Computed values

Calculations on the (11-20) surface of NiPtO3 in R-3 (10.3 Å film) with HISS (remark: not the ground state) yield a computed E_gap of 1.50 eV.

With MN12-SX, we obtain for K3RbAuBr2Cl in Pm a computed E_gap of 3.48 eV.

With r2SCAN meta-GGA, we obtain for CdHg6SeTe2S4 in Cm a mass density of 7.309 g/cm³, a ⟨d_NN⟩ of 2.601 angstrom, a cell parameter a of 31.01 angstrom, a cell parameter along the b axis of 4.344 angstrom, a c lattice constant of 6.116 angstrom and an angle β between the conventional lattice vectors a and c of 101.2 deg.

Calculations on a (001) slab of BaMgS2 in Pnma (13.8-Å-thick slab) with DFT (PBEsol) yield a conduction band minimum below the vacuum level of 3.52 eV.

With DFT (PBEsol), we obtain for Ir3Cu2 in R-3m an electronic DOS in a window of about ±0.2 eV centered on the Fermi energy of 0.931 states/eV per atom.

Calculations on Li2AcBS4 in I-42m with PET-MAD-S 1.6 (machine-learned potential) yield an elastic stiffness c44 of 34.28 GPa, a Poisson's ratio (Voigt–Reuss–Hill average) of 0.260, an aggregate compressional wave velocity V_P of 5.204 km/s, a transverse acoustic velocity v_T in polycrystalline form of 2.964 km/s and a Debye temperature from elastic constants of 367.7 K.

With MEAM (force field), we obtain for CoPd5 in Cmmm a VRH shear modulus G of 85.30 GPa, a VRH Young's modulus of 228.1 GPa, a Poisson's ratio (Voigt–Reuss–Hill average) of 0.337, an aggregate compressional wave velocity V_P of 5.440 km/s, a transverse acoustic velocity v_T in polycrystalline form of 2.698 km/s and a Debye temperature from elastic constants of 374.4 K.

Calculations on a (110) slab of FeCo2Al3 in P4/mmm (8.0-Å-thick slab) with PBEsol+DMFT yield a maximum PM-phase persistent d-shell moment of 1.746 Bohr magnetons, a maximum equal-time d-shell moment of 2.207 Bohr magnetons and a QP mass enhancement of 2.481.

With r2SCAN meta-GGA, we obtain for the (11-20) surface of KMnSbI6 in P312 (7.6 Å film) a conduction band minimum below the vacuum level of 3.96 eV.

With HSE06 hybrid DFT, we obtain for Hf6CuZn5 in C2/m an electronic DOS in a window of about ±0.4 eV centered on the Fermi energy of 0.462 states/eV per atom.

With DFT (PBEsol), we obtain for CdPtGe in Pnma a V/N of 17.5 A^3/atom.

Calculations on a (110) slab of PtGe2 in Pnnm (8.5-Å-thick slab) with PET-OMat-S (machine-learned potential) yield a surface formation energy of 0.93 J/m^2.

With TM, we obtain for cubic perovskite BaNbO3 in Pm-3m an electronic DOS in a window of about ±0.4 eV centered on the Fermi energy of 0.257 states/eV per atom.

With HSE06 hybrid DFT, we obtain for YCuO2 in C2/m a computed E_gap of 3.98 eV. Measurements on YCuO2 (phase not stated) find an optical gap of 3.5 eV.

Calculations on a (101) slab of SrRu2Ge2 in I4/mmm (7.9-Å-thick slab) with r2SCAN meta-GGA yield a ⟨d_NN⟩ of 2.514 angstrom, a z_max − z_min of the slab's atomic positions of 6.852 angstrom and a closest atom–atom distance of 2.321 angstrom.

Calculations on the (10-11) surface of ZrCr6Ge6 in P6/mmm (11.5 Å film) with MS-PBEl yield an electronic DOS in a window of about ±0.2 eV centered on the Fermi energy of 0.725 states/eV per atom.

Calculations on a thin film exposing the (10-10) face of ordered YPt2In0.5Al0.5 (~8 Å thick, outermost Pt replaced by Co) with DFT (PBEsol) yield a net magnetization of 0.29 μB/atom.

Calculations on K2VBr6 in C2/m with HSE06 hybrid DFT yield a net magnetization of 0.11 μB/atom.

With r2SCAN+rVV10, we obtain for IrNi3 in P4/mmm an electronic DOS in a window of about ±0.4 eV centered on the Fermi energy of 1.204 states/eV per atom, a spin polarization P close to the Fermi level of -40.28 % and a largest local spin magnetic moment μ_spin of 0.813 Bohr magnetons.

With MACE-MPA-0 (machine-learned potential), we obtain for Sb_{Sn} (8-fold site) in Rh5Sn3 in Cmmm (on 1 of 12 sublattice sites) a ΔE_sub of 0.15 eV.

With DFT (PBEsol), we obtain for the (010) surface of Sc3RhCo2Ge3 in Amm2 (16.6 Å film) a surface formation energy of 2.18 J/m^2.

With SCAN+rVV10, we obtain for neutral V_{Cr} in CrGa3 in P4_2/mnm (Ga-rich limit, 32-atom supercell) (remark: doubtful: it includes the strain energy of another functional's geometry) a formation energy E_f of 1.77 eV.

Calculations on In2TiO3 in Pnma with DFT (PBEsol) yield a V/N of 17.1 A^3/atom.

Calculations on the (101) surface of TaNb2Mo3 in P4/mmm (9.1 Å film) with DFT (PBEsol) yield an electronic DOS in a window of about ±0.2 eV centered on the Fermi energy of 0.869 states/eV per atom.